Simulation summary

gas-phase dissociative ionization e⁻ + Co(MeCp)(chd) → Co(MeCp) + chd⁺ + 2 e⁻, chd: 1,3-cyclohexadiene by PBE0-D3(BJ)//ωB97X-D3(BJ) (remark: not checked against measurements; the double hybrid and the other functionals disagree) => thermochemical threshold energy at 0 K 10.31 eV
electron-induced cleavage of a free Rh(SiH3)(CO)3 molecule into neutral Rh(SiH3)(CO)2, the CO⁺ fragment ion and 2 outgoing electrons by CCSD(T)//ωB97X-D3(BJ) (remark: not checked against measurements) => thermochemical threshold energy at 0 K 15.28 eV
gas-phase dissociative ionization e⁻ + Ru(vtms)(CO)4 → Ru(CO)4 + SiMe3(vinyl)⁺ + 2 e⁻, vtms: vinyltrimethylsilane by B2GP-PLYP-D3(BJ)//ωB97X-D3(BJ) (remark: not checked against measurements) => thermochemical threshold energy at 0 K 10.53 eV
gas-phase dissociative ionization e⁻ + SeCl(OSiMe3) → Se(OSiMe3)⁺ + Cl + 2 e⁻ by CCSD(T)//ωB97X-D3(BJ) (remark: not checked against measurements) => thermochemical threshold energy at 0 K 10.71 eV
gas-phase dissociative ionization e⁻ + NbF5(SMe2) → NbF5⁺ + Me2S + 2 e⁻ by PBE0-D3(BJ)//ωB97X-D3(BJ) (remark: not checked against measurements) => thermochemical threshold energy at 0 K 14.01 eV
gas-phase dissociative electron attachment e⁻ + AlMe2(hmds) → AlMe2⁻ + hmds, hmds: bis(trimethylsilyl)amido by r²SCAN-D4//ωB97X-D3(BJ) (remark: not checked against measurements) => thermochemical threshold energy at 0 K 3.87 eV
gas-phase dissociative electron attachment e⁻ + Ti(CH2Ph)Cl3 → Ti(CH2Ph)Cl2 + Cl⁻ by ωB97M-V//ωB97X-D3(BJ) (remark: not checked against measurements) => thermochemical threshold energy at 0 K 0.13 eV
gas-phase dissociative ionization e⁻ + Mg(OH)(dmap) → Mg(OH) + dmap⁺ (rearranged) + 2 e⁻, dmap: 1-dimethylamino-2-propoxo by B2GP-PLYP-D3(BJ)//ωB97X-D3(BJ) (remark: not checked against measurements) => thermochemical threshold energy at 0 K 9.16 eV
gas-phase dissociative electron attachment e⁻ + SiMe3(OiPr) → SiMe2(OiPr) + CH3⁻ by CCSD(T)//ωB97X-D3(BJ) (remark: not checked against measurements) => thermochemical threshold energy at 0 K 3.93 eV
the gas-phase dissociative ionization e⁻ + CoCp(C2Me2)(CO) → Co(C2Me2)(CO) + Cp⁺ + 2 e⁻, C2Me2: 2-butyne by r²SCAN-D4//ωB97X-D3(BJ) (remark: not checked against measurements; the double hybrid and the other functionals disagree) => thermochemical threshold energy at 0 K 11.29 eV
gas-phase dissociative ionization e⁻ + Se(NH2)(NHtBu) → Se(NH2) + NHtBu⁺ (rearranged) + 2 e⁻ by r²SCAN-D4//ωB97X-D3(BJ) (remark: not checked against measurements) => thermochemical threshold energy at 0 K 7.02 eV
gas-phase dissociative electron attachment e⁻ + SnMe3(iPr) → SnMe3 + iPr⁻ by CCSD(T)//ωB97X-D3(BJ) (remark: not checked against measurements) => thermochemical threshold energy at 0 K 2.97 eV
the gas-phase dissociative electron attachment e⁻ + Hf(GeH3)Cl3 → HfCl3 + GeH3⁻ by CCSD(T)//ωB97X-D3(BJ) (remark: not checked against measurements) => thermochemical threshold energy at 0 K 1.05 eV
gas-phase ion-pair formation e⁻ + BPhCl2 → BCl2⁺ + Ph⁻ + e⁻ by B2GP-PLYP-D3(BJ)//ωB97X-D3(BJ) (remark: not checked against measurements) => thermochemical threshold energy at 0 K 11.37 eV
the gas-phase dissociative electron attachment e⁻ + Pt(OH)(dmap) → Pt(dmap)⁻ (rearranged) + OH, dmap: 1-dimethylamino-2-propoxo by ωB97M-V//ωB97X-D3(BJ) (remark: not checked against measurements) => thermochemical threshold energy at 0 K 2.76 eV
the gas-phase dissociative electron attachment e⁻ + PMe2(tBu) → PMe(tBu)⁻ + CH3 by ωB97M-V//ωB97X-D3(BJ) (remark: not checked against measurements) => thermochemical threshold energy at 0 K 2.35 eV
gas-phase dissociative ionization e⁻ + AsMe2(tBu) → AsMe(tBu) + CH3⁺ + 2 e⁻ by CCSD(T)//ωB97X-D3(BJ) (remark: not checked against measurements) => thermochemical threshold energy at 0 K 12.56 eV
gas-phase dissociative ionization e⁻ + Se(OH)(OtBu) → Se(OH)⁺ + OtBu + 2 e⁻ by r²SCAN-D4//ωB97X-D3(BJ) (remark: not checked against measurements) => thermochemical threshold energy at 0 K 11.45 eV
gas-phase ion-pair formation e⁻ + V(vinyl)4 → V(vinyl)3⁺ (rearranged) + C2H3⁻ + e⁻ by B2GP-PLYP-D3(BJ)//ωB97X-D3(BJ) (remark: not checked against measurements) => thermochemical threshold energy at 0 K 8.05 eV
gas-phase dissociative electron attachment e⁻ + Hf(OMe)3(OSiMe3) → Hf(OMe)3⁻ + OSiMe3 by r²SCAN-D4//ωB97X-D3(BJ) (remark: not checked against measurements) => thermochemical threshold energy at 0 K 5.52 eV
the gas-phase dissociative electron attachment e⁻ + BMe2(acac) → BMe(acac)⁻ + CH3, acac: acetylacetonato by ωB97M-V//ωB97X-D3(BJ) (remark: not checked against measurements) => thermochemical threshold energy at 0 K 2.38 eV
gas-phase dissociative electron attachment e⁻ + TiCl3(hfac) → TiCl2(hfac) + Cl⁻, hfac: hexafluoroacetylacetonato by r²SCAN-D4//ωB97X-D3(BJ) (remark: not checked against measurements) => thermochemical threshold energy at 0 K -0.47 eV
the gas-phase ion-pair formation e⁻ + Zr(SiH3)(NMe2)3 → Zr(NMe2)3⁺ + SiH3⁻ + e⁻ by ωB97M-V//ωB97X-D3(BJ) (remark: not checked against measurements) => thermochemical threshold energy at 0 K 6.64 eV
the gas-phase dissociative ionization e⁻ + ScCl2(OSiMe3) → ScCl(OSiMe3) + Cl⁺ + 2 e⁻ by ωB97M-V//ωB97X-D3(BJ) (remark: not checked against measurements) => thermochemical threshold energy at 0 K 18.23 eV